Calculated properties

| compound | case | method | shortest hydrogen–ruthenium distance, from the molecule to the surface [Å] | Hf height of the precursor above the pristine layer's top heavy atom [Å] | adsorbate net charge from Bader analysis [e] |
|---|---|---|---|---|---|
| clean ruthenium (0001) surface | methoxo(methyl)bis(methylcyclopentadienyl)hafnium adsorbed on a full inhibitor layer of 3-hexyne (bound by hexyne → C6H9* + ½ H2; 3.2 per nm²), less one molecule per cell,, cell footprint 1.57 nm² | r²SCAN+rVV10 | 2.81 | 2.2 | -0.03 |